Calculated properties

1. (CH3)2NNH2* fragmentation step giving N(CH3)2* + NH2* on an Rh(111) slab: optB88-vdW//rev-vdW-DF2 (remark: the same calculation in rev-vdW-DF2 missed its lab check) forward barrier E$_{a}$,fwd, referenced to the adsorbed reactant 0.33 eV, apparent activation energy relative to the gas-phase reactant -1.40 eV
2. gas-phase dissociation GeMe3Et → GeMe2Et + CH3: PBE0-D3(BJ)//ωB97X-D3(BJ) (remark: not checked against measurements) bond strength (BDE, 0 K) 3.34 eV
3. Ti$_{2}$N (space group P4$_{2}$/mnm), Al dissolved, rich limits set by the pure elements or spontaneous vacancies, ignoring other compounds: DFT (r2SCAN) (remark: not checked against measurements) equilibrium E$_{a}$ for interstitial diffusion from the ground-state site, Ti-rich 2.91 eV, equilibrium E$_{a}$ for interstitial diffusion from the ground-state site, N-rich 5.12 eV
4. low-density amorphous InGaZnO$_{4}$ (5.53 g/cm³), O atom (neighbours Ga at 1.84 Å (which has 4 O), In at 2.06 Å (5 O), In at 2.15 Å (4 O); 3.1 Å from the defect) at an O vacancy (charge +1; the missing O was bonded to 2 In and 1 Ga; nearest metals In at 2.0 Å, In at 2.2 Å, Ga at 2.8 Å, Zn at 3.8 Å and Zn at 4.0 Å): LAK on r2SCAN geometries (remark: not checked against measurements; a learned potential made the glass; this form is never the stable one in HSE06) contact hyperfine parameter for O-17 -72.0 MHz, ¹⁷O HFC tensor principal value of least magnitude -59.5 MHz, ¹⁷O hyperfine principal value (intermediate in magnitude) -59.9 MHz, ¹⁷O hyperfine principal value (largest in magnitude) -96.7 MHz